Sc3AuAl2 (P4/mmm, tetragonal); r2SCAN+SOC; average DOS within approximately ±0.4 eV of the Fermi level 0.659 states/eV per atom